At the PBEsol level, a neutral Sc vacancy (site 2 of 3) in Sc3BiO6 [R3] (40-atom cell, from the pure elements) (remark: doubtful) shows a formation energy of 10.68 eV. According to PBE, neutral V_Pt in half-Heusler GePtTi (24-atom cell, chemical potentials of the pure elements) has a formation energy of 3.15 eV. According to PBE, neutral v_O (site 2 of 3) in O6V2Zn [No. 5] (36-atom cell, chemical potentials of the pure elements) has a formation energy of 3.86 eV. At the PBE level, neutral S_i in SZn [No. 8] (30-atom cell, Zn-rich growth conditions) (remark: doubtful: it includes the strain energy of another functional's geometry) shows a formation energy of 4.28 eV. At the PBE level, neutral V_Nb (next to 4 As and 2 P) in AsNb3P3Ta [No. 25] (32-atom cell, chemical potentials of the pure elements) (remark: doubtful: it includes the strain energy of another functional's geometry) shows a formation energy of 3.33 eV. According to PBEsol, neutral Al_N in AlNTi2 MAX phase (32-atom cell, chemical potentials of the pure elements) has a formation energy of 8.97 eV. According to PBEsol, neutral V_Cs in Cs2I3Rb [No. 139] (30-atom cell, chemical potentials of the pure elements) has a formation energy of 4.44 eV. At the r2SCAN level, neutral In_i in GaIn4P5 [No. 8] (30-atom cell, chemical potentials of the pure elements) shows a formation energy of 3.10 eV. According to LDA, neutral V_Cu (next to 8 Al, 5 Cu and 1 Ir) in Al6Cu5Ir [No. 47] (24-atom cell, chemical potentials of the pure elements) (remark: doubtful: it includes the strain energy of another functional's geometry) has a formation energy of 0.37 eV. According to revPBE, neutral O_i in zincite (OZn) (36-atom cell, O-rich growth conditions) (remark: doubtful: it includes the strain energy of another functional's geometry) has a formation energy of 2.66 eV. According to PBEsol, a neutral Te vacancy (site 2 of 5) in Cd4ZnTe5 [Cm] (30-atom cell, from the pure elements) has a formation energy of 2.46 eV. According to PET-OMat-S (machine-learned potential), a neutral Mg-on-Sc antisite in MgSc2Ga2 [P4/mbm] (30-atom cell, from the pure elements) has a formation energy of 1.03 eV. According to PET-OMat-S (machine-learned potential), neutral V_Pt in AgPt2Zn [No. 123] (32-atom cell, chemical potentials of the pure elements) has a formation energy of 1.02 eV. According to optB88-vdW, neutral Te_S (site 5 of 5) in Mo4S5Te3 [No. 1] (24-atom cell, chemical potentials of the pure elements) (remark: doubtful: it includes the strain energy of another functional's geometry) has a formation energy of 1.61 eV. According to PBE, neutral Se_Mo in MoSe4W [No. 187] (referenced to the elemental phases, 24 atoms per supercell, biaxial ε∥ = -1.2% in (0001)) (remark: doubtful: it includes the strain energy of another functional's geometry) has a formation energy of 5.61 eV. According to PBE, neutral Ti_i in BSnTi2 [No. 194] (32-atom cell, chemical potentials of the pure elements) (remark: doubtful: it includes the strain energy of another functional's geometry) has a formation energy of 4.99 eV. According to r2SCAN, neutral Ti_Nb in NbRu4TaTi2 [No. 166] (32-atom cell, chemical potentials of the pure elements) has a formation energy of -1.35 eV. According to MACE-MPA-0 (machine-learned potential), neutral V_B in FeB-type BTi (32-atom cell, Ti-rich growth conditions) has a formation energy of 1.23 eV. At the SevenNet-l3i5 (machine-learned potential) level, a neutral Mg vacancy in BaSrMgTeO6 [F-43m] (40-atom cell, from the pure elements) shows a formation energy of 7.68 eV. According to PBE, a neutral N interstitial in TaNbC2 [R-3m] (32-atom cell, from the pure elements) has a formation energy of 3.86 eV. According to AM05, neutral V_O in La2O6PbSn [No. 148] (30-atom cell, chemical potentials of the pure elements) (remark: doubtful: it includes the strain energy of another functional's geometry) has a formation energy of 4.02 eV. According to AM05, neutral V_P in zinc-blende GaP (32-atom cell, Ga-rich growth conditions) (remark: doubtful: it includes the strain energy of another functional's geometry) has a formation energy of 2.79 eV. According to PBEsol, neutral V_Ge in GeSi3 [No. 166] (32-atom cell, Si-rich growth conditions) has a formation energy of 3.31 eV. At the PBE level, neutral V_Zr in C2TiZr [No. 166] (28-atom cell, chemical potentials of the pure elements) shows a formation energy of 8.55 eV. At the PBEsol level, neutral V_O (site 5 of 6) in O9Pb3Ti2Zr [No. 25] (30-atom cell, chemical potentials of the pure elements) (remark: doubtful: it includes the strain energy of another functional's geometry) shows a formation energy of 5.36 eV. At the PBE level, neutral V_Mo (site 2 of 2) in Mo3W2 [No. 12] (25-atom cell, W-rich growth conditions) (remark: doubtful: it includes the strain energy of another functional's geometry) shows a formation energy of 2.77 eV. According to MACE-MPA-0 (machine-learned potential), neutral C_i in Hf4N5Zr [No. 166] (30-atom cell, chemical potentials of the pure elements) has a formation energy of 3.95 eV. According to PBEsol, a neutral Cu vacancy in CuRh2Se4 [I41/amd] (28-atom cell, from the pure elements) has a formation energy of 0.74 eV. At the PET-OMat-S (machine-learned potential) level, a neutral Mn-on-Se antisite in MnSe [R-3m] (28-atom cell, Se-rich) shows a formation energy of 4.24 eV. According to PBE, neutral V_Mg in KMgN2Sc [No. 115] (40-atom cell, chemical potentials of the pure elements) (remark: doubtful: it includes the strain energy of another functional's geometry) has a formation energy of 4.12 eV. At the LDA level, neutral Ga_Al (site 1 of 2) in Al2GaScSe6 [No. 146] (40-atom cell, chemical potentials of the pure elements) (remark: doubtful: it includes the strain energy of another functional's geometry) shows a formation energy of 1.03 eV. At the PBEsol level, neutral Ce_La in CeH4La [No. 166] (24-atom cell, chemical potentials of the pure elements) shows a formation energy of 0.50 eV.